Computed values

When the gas-phase protolysis SnCl2F2 + HF → SnClF3 + HCl is calculated with ωB97X-D3(BJ), the r(Sn–F) for the bond formed in the first product is 1.88 Å, the Mayer bond order between the newly bonded Sn and F atoms in the first product is 0.90, the Hirshfeld atomic charge of tin in product 1 is 0.86 e, the r(H–Cl) for the bond formed in the second product is 1.28 Å and the BO_Mayer(H–Cl) of the new bond in product 2 is 0.99.